Relaxed structures from a DFT study of these cases:
- Ti on Ga's site with added H near the interface of amorphous Al2O3 on β-Ga2O3(-201)
- Ti on Ga's site near the interface of amorphous Al2O3 on β-Ga2O3(-201)

They can include metastable forms and reference structures, such as a clean host or a free molecule. Learned potentials proposed many of the starting structures, and made any amorphous part.

A periodic cell (Al48Ga59HO162Ti), relaxed in r2SCAN:
271
Lattice="10.5862 0 0 0.3246 10.5813 0 0 0 25.3893" pbc="T T T"
Al 0.453 9.933 0.033
Ga 5.963 8.678 0.128
Ga 3.672 6.656 0.221
Ga 9.872 2.254 0.349
Ga 7.822 0.141 0.422
Ga 1.682 4.236 0.446
O 3.372 4.854 0.824
O 5.442 6.939 0.789
O 7.597 9.074 1.042
O 0.976 2.672 1.091
O 0.388 5.514 1.075
O 4.757 9.953 1.105
O 9.584 0.467 1.183
O 3.877 1.913 1.239
O 6.201 4.015 1.161
O 8.376 6.127 1.162
O 6.646 1.429 1.27
O 2.602 7.692 1.284
O 10.479 8.491 1.312
O 1.841 10.431 1.316
O 8.806 3.382 1.414
Ga 6.455 5.879 2.02
Ga 4.337 3.757 2.085
Ga 2.072 1.601 2.231
Ga 1.032 7.186 2.247
Ga 8.685 8.023 2.188
Ga 3.206 9.275 2.168
Ga 5.065 0.791 2.421
Ga 7.265 2.894 2.487
Ga 9.375 4.942 2.48
Ga 10.836 10.113 2.633
O 4.938 5.302 3.125
O 2.76 3.208 3.167
O 7.117 7.356 3.159
O 3.313 0.392 3.293
O 5.501 2.523 3.339
O 9.881 6.713 3.253
O 7.662 4.633 3.364
O 2.069 6.024 3.417
O 4.287 8.184 3.407
O 1.484 8.832 3.404
O 0.624 1.075 3.496
O 9.255 9.445 3.464
O 6.451 10.253 3.514
O 8.322 1.762 3.606
O 10.517 3.927 3.574
Ga 3.782 6.491 3.941
Ga 5.983 8.532 4.015
Ga 1.655 4.356 4.071
Ga 7.788 0.099 4.163
Ga 10.005 2.264 4.157
Ga 3.186 0.549 5.148
Ga 9.727 6.889 5.124
Ga 5.376 2.653 5.2
Ga 7.554 4.769 5.214
Ga 1.381 8.954 5.248
O 4.891 0.965 5.72
O 9.258 5.211 5.731
O 0.829 7.274 5.702
O 3.072 9.453 5.71
O 7.073 3.082 5.758
O 3.667 6.604 5.842
O 4.217 3.847 5.94
O 1.486 4.494 5.936
O 6.404 5.968 5.945
O 8.585 8.064 5.944
O 5.855 8.714 5.898
O 7.68 0.264 6.005
O 2.054 1.739 5.962
O 9.865 2.395 6.007
O 10.797 10.161 6.005
Ga 4.846 5.388 6.935
Ga 1.885 6.236 6.917
Ga 4.098 8.367 6.899
Ga 0.497 1.156 6.985
Ga 8.101 2.033 7.031
Ga 2.675 3.264 6.985
Ga 10.281 4.155 7.002
Ga 7.044 7.492 6.967
Ga 9.211 9.595 6.985
Ga 6.245 10.492 6.988
O 2.462 7.849 7.805
O 9.316 0.779 8.017
O 6.54 1.451 8.014
O 0.915 2.918 8.009
O 8.726 3.579 8.023
O 3.098 5.045 7.976
O 0.347 5.678 8.004
O 5.259 7.133 7.966
O 7.444 9.234 8.004
O 4.698 9.896 7.974
O 1.544 0.104 8.217
O 3.727 2.2 8.209
O 5.888 4.326 8.21
O 8.075 6.42 8.217
O 10.228 8.52 8.218
Ga 1.342 8.999 8.674
Ga 3.248 0.518 8.777
Ga 5.403 2.655 8.805
Ga 7.568 4.762 8.82
Ga 9.765 6.84 8.814
Ga 3.005 5.19 9.845
H 3.144 7.14 9.788
Ga 5.168 7.228 9.83
Ga 9.229 0.884 9.879
Ga 0.81 3.046 9.879
Ga 7.36 9.35 9.877
O 0.344 1.337 10.416
O 2.52 3.483 10.397
O 6.869 7.662 10.417
O 9.07 9.776 10.425
O 4.731 5.536 10.456
O 5.913 0.008 10.638
O 3.145 0.665 10.633
O 8.067 2.09 10.639
O 1.326 9.015 10.557
O 5.315 2.758 10.671
O 10.206 4.2 10.666
O 7.487 4.872 10.689
O 9.643 6.968 10.675
O 4.219 8.575 10.695
O 1.69 6.149 10.77
Ti 2.595 7.751 11.352
Ga 1.401 0.272 11.639
Ga 6.525 1.526 11.657
Ga 3.54 2.43 11.655
Ga 8.675 3.618 11.668
Ga 5.719 4.509 11.734
Ga 7.876 6.622 11.709
Ga 10.093 8.687 11.686
Ga 4.709 10.073 11.723
Ga 0.179 5.715 11.796
O 2.892 9.594 12.632
O 10.739 10.256 12.6
O 4.752 1.178 12.74
O 2.013 1.8 12.655
O 4.137 3.948 12.69
O 6.332 6.056 12.729
O 8.53 8.15 12.682
O 6.946 3.275 12.752
O 9.097 5.39 12.81
O 0.662 7.507 12.778
O 7.547 0.432 12.858
O 9.726 2.55 12.858
O 1.287 4.646 12.926
O 3.486 6.825 12.853
O 5.713 8.918 12.893
Ga 9.252 0.863 13.359
Ga 0.834 2.962 13.426
Ga 7.4 9.338 13.448
Ga 2.964 5.142 13.462
Ga 5.171 7.271 13.47
Al 2.784 9.714 14.402
Al 4.67 1.2 14.547
Al 6.896 3.362 14.553
Al 9.135 5.48 14.634
Al 0.559 7.63 14.584
O 4.436 10.141 14.942
O 6.302 1.744 15.016
O 1.297 0.23 15.139
O 8.55 3.854 15.101
O 0.187 5.967 15.131
O 2.169 8.215 15.139
O 9.094 0.959 15.196
O 5.674 4.515 15.218
O 0.746 2.897 15.252
O 2.9 5.068 15.273
O 8.007 6.668 15.333
O 5.318 7.356 15.318
O 7.271 9.477 15.282
O 3.527 2.302 15.37
O 9.987 8.743 15.398
Al 6.427 6.061 15.935
Al 1.863 1.69 16.022
Al 7.313 0.655 16.125
Al 4.066 3.893 16.105
Al 9.65 2.714 16.234
Al 5.555 9.04 16.171
Al 10.5 10.336 16.184
Al 8.46 8.283 16.44
Al 1.362 5.15 16.453
Al 2.344 8.295 16.946
O 5.638 0.115 17.064
O 0.109 1.351 17.138
O 7.979 2.232 17.087
O 10.479 4.166 17.198
O 8.727 10.183 17.249
O 6.739 8.061 17.345
O 3.948 9.03 17.261
O 2.651 4.164 17.431
O 6.93 5.233 17.405
O 1.512 6.773 17.351
O 1.043 9.436 17.455
O 2.605 1.014 17.557
O 5.094 3.502 17.672
O 9.311 7.179 17.712
Al 4.092 0.121 17.928
Al 6.973 3.389 18.102
Al 1.078 0.404 18.297
Al 8.209 5.931 18.374
Al 3.808 4.102 18.729
Al 0.334 7.415 18.695
Al 7.794 0.531 18.823
Al 10.216 4.093 18.93
O 8.463 4.24 18.997
Al 6.621 8.259 19.12
O 6.618 1.9 19.178
O 10.703 5.736 19.563
O 2.094 7.888 19.641
O 4.362 0.428 19.676
O 4.171 5.549 19.666
O 7.477 6.794 19.729
O 4.916 8.328 19.719
O 7.539 9.623 19.71
O 9.141 0.678 19.898
O 0.462 2.86 19.868
O 10.294 8.574 19.929
O 1.164 0.154 19.967
O 3.482 2.926 20.007
Al 3.602 7.162 20.12
Al 5.207 2.051 20.287
Al 1.936 3.057 20.83
Al 4.404 9.699 20.807
Al 10.525 1.262 20.91
Al 1.223 9.086 20.864
Al 9.049 9.595 20.871
O 5.809 3.707 20.977
Al 5.026 5.286 21.346
Al 0.324 5.812 21.311
Al 7.983 6.486 21.403
O 1.661 4.649 21.678
O 9.238 5.229 21.844
O 4.083 6.848 21.808
O 2.907 9.414 21.781
O 8.637 8.024 21.933
O 10.594 10.229 21.93
O 5.387 1.462 21.985
O 1.569 1.811 21.964
O 0.896 7.317 22.011
O 6.404 6.227 22.084
O 5.539 9.303 22.093
O 9.492 2.201 22.243
O 8.136 10.542 22.323
Al 6.153 0.057 22.753
Al 5.603 3.124 22.77
O 4.285 4.397 22.774
Al 5.477 7.63 22.834
Al 8.887 3.726 22.901
Al 9.254 0.637 23.22
Al 2.645 4.75 23.179
O 7.189 3.695 23.497
Al 3.095 9.4 23.569
Al 1.733 1.71 23.688
Al 0.97 7.361 23.744
Al 8.618 8.282 23.682
O 6.91 7.952 24.001
O 3.049 0.521 24.111
O 2.056 3.397 24.16
O 2.184 6.122 24.223
O 9.856 7.031 24.247
O 4.26 8.147 24.196
O 1.517 8.944 24.271
O 0.23 1.019 24.366
O 5.269 2.409 24.416
O 9.749 4.134 24.416
O 9.403 9.72 24.41
O 6.196 10.489 24.51
O 8.253 1.665 24.683
Al 4.485 0.964 25.152
Al 6.816 2.876 25.153
Al 9.572 5.647 25.301

A periodic cell (Al48Ga59HO162Ti, charge +1, net moment 1 μB), relaxed in r2SCAN:
271
Lattice="10.5862 0 0 0.3246 10.5813 0 0 0 25.3893" pbc="T T T"
Al 0.46 9.929 0.027
Ga 5.972 8.668 0.131
Ga 3.679 6.649 0.216
Ga 9.877 2.252 0.346
Ga 7.826 0.133 0.422
Ga 1.69 4.227 0.44
O 3.374 4.85 0.845
O 5.445 6.933 0.808
O 0.98 2.669 1.103
O 0.399 5.508 1.088
O 7.6 9.07 1.058
O 4.764 9.934 1.12
O 9.59 0.461 1.188
O 3.879 1.896 1.247
O 6.202 4.012 1.173
O 8.393 6.125 1.175
O 6.65 1.422 1.281
O 2.617 7.673 1.306
O 10.487 8.48 1.321
O 1.849 10.418 1.323
O 8.812 3.375 1.425
Ga 6.457 5.868 2.025
Ga 4.342 3.75 2.09
Ga 2.077 1.586 2.228
Ga 1.037 7.168 2.242
Ga 8.697 8.012 2.184
Ga 3.216 9.265 2.164
Ga 5.07 0.781 2.418
Ga 7.268 2.887 2.486
Ga 9.38 4.936 2.482
Ga 10.84 10.102 2.626
O 2.773 3.187 3.176
O 4.938 5.298 3.155
O 7.132 7.339 3.166
O 3.315 0.367 3.309
O 5.501 2.517 3.343
O 9.903 6.705 3.276
O 7.664 4.629 3.368
O 1.487 8.821 3.413
O 0.63 1.06 3.502
O 2.062 6.027 3.463
O 4.28 8.186 3.453
O 9.264 9.433 3.472
O 6.451 10.25 3.523
O 8.319 1.761 3.616
O 10.517 3.922 3.584
Ga 3.779 6.489 3.956
Ga 5.999 8.521 3.989
Ga 7.794 0.092 4.149
Ga 10.007 2.253 4.141
Ga 1.662 4.334 4.052
Ga 9.763 6.879 5.138
Ga 3.191 0.515 5.156
Ga 5.37 2.652 5.194
Ga 7.552 4.771 5.209
Ga 1.366 8.967 5.235
O 4.887 0.962 5.729
O 9.258 5.21 5.741
O 7.062 3.089 5.769
O 0.853 7.301 5.795
O 3.042 9.432 5.797
O 1.497 4.467 5.926
O 3.633 6.636 5.903
O 8.608 8.052 5.944
O 5.88 8.699 5.885
O 7.678 0.262 5.997
O 2.059 1.715 5.957
O 9.862 2.393 5.997
O 4.218 3.852 5.954
O 6.397 5.964 5.96
O 10.787 10.168 5.995
Ga 1.882 6.149 6.89
Ga 4.191 8.368 6.852
Ga 0.49 1.158 6.967
Ga 8.101 2.029 7.015
Ga 2.684 3.229 6.974
Ga 10.271 4.134 6.994
Ga 4.858 5.374 6.967
Ga 7.075 7.478 6.962
Ga 9.206 9.598 6.969
Ga 6.261 10.501 6.982
O 9.316 0.772 8.012
O 6.554 1.44 8.02
O 0.921 2.908 7.994
O 8.731 3.56 8.027
O 3.103 5.055 7.998
O 0.351 5.659 7.988
O 5.242 7.125 7.987
O 7.446 9.221 7.99
O 4.713 9.885 7.959
O 2.475 7.841 8.082
O 1.545 0.106 8.198
O 3.734 2.187 8.208
O 5.892 4.317 8.229
O 8.085 6.409 8.22
O 10.226 8.514 8.202
Ga 3.256 0.5 8.768
Ga 5.413 2.638 8.808
Ga 7.581 4.746 8.823
Ga 9.78 6.827 8.805
Ga 1.216 9.127 8.816
H 2.879 7.522 8.904
Ga 9.18 0.918 9.873
Ga 0.782 3.024 9.86
Ga 3.001 5.077 9.883
Ga 5.238 7.218 9.87
Ga 7.359 9.362 9.86
O 0.307 1.333 10.406
O 2.498 3.41 10.401
O 4.684 5.564 10.445
O 6.909 7.67 10.424
O 9.054 9.799 10.413
O 3.122 0.619 10.621
O 8.027 2.115 10.635
O 10.21 4.222 10.628
O 1.818 6.285 10.604
O 4.032 8.421 10.559
O 1.235 9.108 10.647
O 6.191 10.565 10.608
O 5.297 2.76 10.665
O 7.475 4.884 10.683
O 9.679 6.984 10.664
Ga 4.649 9.976 11.629
Ga 1.353 0.291 11.665
Ga 6.484 1.517 11.664
Ga 3.542 2.385 11.679
Ga 8.668 3.644 11.677
Ga 5.711 4.507 11.729
Ga 0.255 5.742 11.689
Ga 7.904 6.613 11.732
Ti 2.463 7.839 11.71
Ga 10.065 8.729 11.703
O 1.988 1.812 12.649
O 4.745 1.161 12.72
O 6.934 3.284 12.75
O 4.132 3.939 12.668
O 6.33 6.054 12.707
O 8.517 8.164 12.679
O 2.92 9.654 12.68
O 10.712 10.27 12.654
O 7.53 0.428 12.834
O 9.723 2.56 12.832
O 1.317 4.666 12.844
O 9.12 5.393 12.778
O 0.643 7.49 12.801
O 5.684 8.882 12.821
O 3.493 6.804 12.981
Ga 9.22 0.889 13.375
Ga 0.82 2.999 13.412
Ga 7.357 9.346 13.434
Ga 2.979 5.104 13.497
Ga 5.193 7.25 13.506
Al 4.674 1.199 14.533
Al 2.801 9.738 14.454
Al 6.89 3.37 14.556
Al 9.14 5.48 14.613
Al 0.555 7.625 14.622
O 4.465 10.138 14.948
O 6.302 1.745 15.004
O 8.552 3.858 15.079
O 0.193 5.952 15.125
O 1.3 0.25 15.151
O 9.086 0.972 15.203
O 0.743 2.919 15.236
O 5.669 4.523 15.221
O 2.166 8.231 15.155
O 2.887 5.037 15.294
O 8.012 6.665 15.321
O 5.336 7.361 15.339
O 7.261 9.482 15.268
O 3.53 2.301 15.362
O 9.985 8.746 15.41
Al 1.858 1.713 16.029
Al 6.44 6.06 15.951
Al 7.305 0.668 16.136
Al 4.07 3.88 16.125
Al 9.64 2.725 16.234
Al 5.565 9.047 16.187
Al 10.499 10.345 16.192
Al 8.463 8.284 16.447
Al 1.356 5.139 16.468
Al 2.343 8.301 16.971
O 5.646 0.122 17.074
O 0.112 1.369 17.136
O 7.97 2.25 17.073
O 10.473 4.165 17.202
O 8.723 10.19 17.249
O 1.505 6.773 17.347
O 3.951 9.041 17.266
O 2.644 4.149 17.449
O 6.94 5.228 17.413
O 6.75 8.065 17.35
O 1.044 9.452 17.457
O 2.609 1.029 17.56
O 5.095 3.5 17.68
O 9.313 7.174 17.714
Al 4.095 0.133 17.934
Al 6.977 3.387 18.113
Al 1.081 0.419 18.3
Al 8.221 5.921 18.384
Al 3.809 4.095 18.742
Al 0.331 7.402 18.703
Al 7.791 0.516 18.839
Al 10.218 4.08 18.937
O 8.466 4.231 19.009
Al 6.626 8.248 19.128
O 6.624 1.893 19.182
O 10.704 5.726 19.566
O 2.101 7.884 19.632
O 4.369 0.424 19.683
O 4.175 5.543 19.674
O 7.483 6.784 19.735
O 4.922 8.32 19.726
O 7.542 9.611 19.722
O 9.143 0.667 19.904
O 0.467 2.848 19.87
O 10.299 8.565 19.933
O 1.168 0.151 19.968
O 3.49 2.917 20.018
Al 3.605 7.156 20.127
Al 5.215 2.045 20.295
Al 1.941 3.045 20.833
Al 4.41 9.692 20.809
Al 10.529 1.253 20.914
Al 1.23 9.083 20.86
Al 9.056 9.582 20.878
O 5.817 3.7 20.983
Al 0.329 5.801 21.315
Al 5.032 5.28 21.35
Al 7.989 6.474 21.408
O 1.666 4.637 21.681
O 4.086 6.841 21.816
O 2.911 9.404 21.781
O 9.245 5.22 21.854
O 8.645 8.012 21.937
O 10.6 10.219 21.936
O 5.397 1.457 21.995
O 1.573 1.8 21.968
O 0.908 7.304 22.012
O 6.409 6.22 22.09
O 5.537 9.297 22.105
O 9.496 2.191 22.25
O 8.142 10.526 22.334
Al 6.158 0.049 22.759
Al 5.611 3.12 22.773
O 4.294 4.393 22.782
Al 5.483 7.62 22.837
Al 8.895 3.719 22.908
Al 9.26 0.628 23.22
Al 2.652 4.741 23.178
O 7.197 3.691 23.506
Al 3.103 9.389 23.567
Al 1.74 1.699 23.688
Al 0.978 7.352 23.743
Al 8.624 8.275 23.683
O 6.917 7.944 24.01
O 3.055 0.51 24.116
O 2.067 3.386 24.164
O 2.188 6.108 24.234
O 4.265 8.133 24.208
O 9.865 7.025 24.254
O 1.527 8.932 24.279
O 0.238 1.012 24.373
O 5.272 2.407 24.424
O 9.758 4.122 24.429
O 9.409 9.712 24.419
O 6.202 10.483 24.521
O 8.257 1.659 24.692
Al 4.489 0.96 25.148
Al 6.823 2.871 25.154
Al 9.584 5.642 25.305

A periodic cell (Al48Ga59HO162Ti, charge +2), relaxed in r2SCAN:
271
Lattice="10.5862 0 0 0.3246 10.5813 0 0 0 25.3893" pbc="T T T"
Al 0.46 9.928 0.023
Ga 5.973 8.666 0.13
Ga 3.681 6.647 0.211
Ga 9.879 2.252 0.343
Ga 7.826 0.131 0.42
Ga 1.691 4.226 0.434
O 3.372 4.85 0.849
O 5.444 6.933 0.812
O 0.98 2.672 1.108
O 0.398 5.506 1.09
O 7.597 9.071 1.064
O 4.765 9.931 1.121
O 9.59 0.46 1.19
O 3.88 1.895 1.245
O 6.205 4.009 1.173
O 8.392 6.123 1.174
O 6.651 1.418 1.284
O 2.621 7.667 1.309
O 10.487 8.478 1.321
O 1.849 10.416 1.322
O 8.819 3.37 1.433
Ga 6.46 5.866 2.019
Ga 4.344 3.746 2.085
Ga 2.079 1.584 2.223
Ga 1.037 7.164 2.232
Ga 8.698 8.009 2.179
Ga 3.217 9.263 2.156
Ga 5.073 0.777 2.41
Ga 7.269 2.884 2.482
Ga 9.384 4.932 2.476
Ga 10.84 10.1 2.622
O 2.778 3.18 3.184
O 4.943 5.292 3.159
O 7.136 7.334 3.172
O 3.318 0.365 3.306
O 5.503 2.514 3.344
O 9.904 6.702 3.273
O 7.668 4.627 3.37
O 1.489 8.818 3.41
O 0.633 1.056 3.507
O 2.058 6.029 3.472
O 4.276 8.19 3.462
O 9.267 9.428 3.478
O 6.445 10.253 3.535
O 8.314 1.764 3.626
O 10.514 3.928 3.597
Ga 3.78 6.486 3.94
Ga 1.663 4.331 4.044
Ga 6 8.52 3.98
Ga 7.795 0.09 4.141
Ga 10.008 2.252 4.131
Ga 3.191 0.511 5.144
Ga 9.764 6.879 5.126
Ga 5.372 2.647 5.188
Ga 7.556 4.77 5.204
Ga 1.369 8.964 5.225
O 4.878 0.965 5.749
O 7.056 3.095 5.784
O 9.255 5.219 5.76
O 0.846 7.305 5.804
O 3.038 9.436 5.809
O 1.501 4.464 5.929
O 3.638 6.631 5.906
O 5.881 8.695 5.889
O 7.677 0.26 5.996
O 2.063 1.707 5.963
O 9.864 2.394 5.996
O 4.223 3.841 5.97
O 6.406 5.959 5.977
O 8.614 8.048 5.951
O 10.794 10.161 6.004
Ga 4.193 8.365 6.838
Ga 1.884 6.147 6.872
Ga 0.49 1.156 6.956
Ga 8.102 2.027 7.005
Ga 2.685 3.218 6.966
Ga 10.275 4.134 6.987
Ga 4.862 5.369 6.96
Ga 7.083 7.478 6.954
Ga 9.207 9.598 6.957
Ga 6.26 10.495 6.976
O 9.316 0.772 8.006
O 6.559 1.431 8.03
O 0.925 2.91 7.992
O 8.74 3.556 8.037
O 3.105 5.064 8.006
O 0.367 5.655 8.009
O 5.231 7.125 7.999
O 7.443 9.218 7.989
O 4.716 9.868 7.982
O 2.468 7.841 8.078
O 1.54 0.117 8.213
O 3.724 2.194 8.237
O 8.077 6.419 8.246
O 10.215 8.521 8.216
O 5.887 4.321 8.251
Ga 3.257 0.497 8.763
Ga 5.419 2.632 8.805
Ga 7.586 4.742 8.819
Ga 9.782 6.827 8.794
Ga 1.217 9.127 8.795
H 2.879 7.497 8.882
Ga 0.774 3.03 9.845
Ga 7.351 9.373 9.846
Ga 9.174 0.926 9.856
Ga 3.039 5.052 9.867
Ga 5.257 7.19 9.861
O 0.299 1.341 10.401
O 2.482 3.425 10.422
O 6.897 7.687 10.443
O 9.046 9.808 10.407
O 4.695 5.555 10.463
O 3.114 0.578 10.634
O 8.021 2.12 10.628
O 10.217 4.237 10.63
O 3.973 8.335 10.623
O 1.258 9.082 10.643
O 6.174 10.559 10.611
O 5.288 2.753 10.673
O 7.484 4.893 10.691
O 1.913 6.343 10.655
O 9.723 6.99 10.671
Ga 1.339 0.302 11.652
Ga 6.488 1.518 11.661
Ga 3.541 2.394 11.687
Ga 8.664 3.64 11.671
Ga 5.722 4.499 11.742
Ga 0.22 5.733 11.717
Ga 7.896 6.617 11.74
Ti 2.476 7.819 11.685
Ga 10.056 8.746 11.683
Ga 4.658 10.012 11.671
O 1.988 1.805 12.644
O 10.706 10.278 12.63
O 4.728 1.151 12.725
O 4.129 3.949 12.671
O 6.32 6.061 12.709
O 8.531 8.165 12.677
O 2.873 9.575 12.68
O 7.53 0.425 12.821
O 9.726 2.563 12.819
O 6.936 3.286 12.752
O 1.321 4.674 12.826
O 9.128 5.417 12.784
O 0.735 7.54 12.793
O 5.683 8.88 12.809
O 3.476 6.824 12.955
Ga 9.217 0.894 13.374
Ga 0.82 2.999 13.409
Ga 7.364 9.346 13.438
Ga 2.975 5.104 13.505
Ga 5.193 7.257 13.518
Al 2.791 9.733 14.473
Al 4.669 1.202 14.55
Al 6.892 3.377 14.568
Al 9.137 5.496 14.627
Al 0.57 7.639 14.647
O 4.458 10.134 14.926
O 6.301 1.749 14.989
O 1.295 0.263 15.133
O 8.557 3.869 15.066
O 0.197 5.963 15.105
O 9.082 0.976 15.195
O 0.745 2.935 15.227
O 5.668 4.534 15.219
O 2.176 8.23 15.179
O 2.891 5.056 15.293
O 8.002 6.677 15.316
O 5.322 7.365 15.339
O 7.254 9.483 15.264
O 3.525 2.312 15.357
O 9.982 8.753 15.404
Al 1.85 1.721 16.029
Al 6.436 6.071 15.964
Al 7.296 0.682 16.14
Al 4.071 3.886 16.131
Al 9.636 2.739 16.232
Al 5.557 9.054 16.194
Al 10.49 10.355 16.197
Al 1.355 5.145 16.476
Al 8.457 8.29 16.454
O 7.96 2.271 17.047
Al 2.34 8.308 17.009
O 5.63 0.137 17.052
O 0.109 1.383 17.124
O 10.471 4.175 17.197
O 8.714 10.199 17.245
O 1.488 6.778 17.343
O 6.741 8.069 17.348
O 3.95 9.054 17.266
O 2.647 4.157 17.442
O 6.943 5.23 17.413
O 1.04 9.473 17.449
O 2.603 1.038 17.555
O 5.094 3.503 17.676
O 9.306 7.175 17.71
Al 4.09 0.145 17.938
Al 6.977 3.387 18.114
Al 1.073 0.436 18.304
Al 8.223 5.916 18.39
Al 3.809 4.096 18.744
Al 0.321 7.393 18.71
Al 7.789 0.505 18.855
Al 10.218 4.075 18.937
O 8.466 4.222 19.004
Al 6.621 8.24 19.134
O 6.626 1.886 19.171
O 10.697 5.722 19.566
O 2.104 7.89 19.607
O 4.372 0.424 19.681
O 4.172 5.545 19.67
O 7.483 6.779 19.737
O 4.919 8.319 19.723
O 7.543 9.602 19.723
O 9.15 0.662 19.902
O 0.473 2.84 19.859
O 10.3 8.562 19.931
O 1.171 0.149 19.967
O 3.49 2.913 20.012
Al 3.602 7.156 20.129
Al 5.218 2.044 20.294
Al 1.943 3.04 20.831
Al 4.412 9.692 20.81
Al 10.532 1.249 20.919
Al 1.232 9.083 20.857
Al 9.059 9.574 20.885
O 5.818 3.699 20.972
Al 5.031 5.279 21.347
Al 0.328 5.795 21.317
Al 7.987 6.469 21.413
O 1.665 4.632 21.677
O 4.083 6.839 21.814
O 2.911 9.398 21.776
O 9.245 5.215 21.854
O 8.647 8.007 21.937
O 10.601 10.214 21.935
O 5.402 1.455 21.991
O 1.571 1.796 21.965
O 0.914 7.301 22.003
O 6.407 6.218 22.09
O 5.536 9.295 22.105
O 9.497 2.188 22.248
O 8.143 10.522 22.332
Al 6.16 0.046 22.759
Al 5.612 3.118 22.769
O 4.293 4.387 22.774
Al 5.482 7.617 22.838
Al 8.895 3.714 22.908
Al 9.259 0.626 23.221
Al 2.652 4.737 23.174
O 7.196 3.69 23.502
Al 3.103 9.385 23.564
Al 1.74 1.696 23.686
Al 0.98 7.35 23.737
Al 8.625 8.272 23.683
O 6.918 7.941 24.01
O 3.055 0.506 24.112
O 2.067 3.383 24.162
O 2.188 6.103 24.232
O 9.868 7.023 24.25
O 4.264 8.129 24.208
O 1.527 8.929 24.277
O 0.237 1.01 24.373
O 5.272 2.406 24.421
O 9.757 4.117 24.432
O 9.407 9.711 24.42
O 6.203 10.482 24.521
O 8.256 1.66 24.693
Al 4.488 0.961 25.142
Al 6.822 2.87 25.147
Al 9.584 5.641 25.302
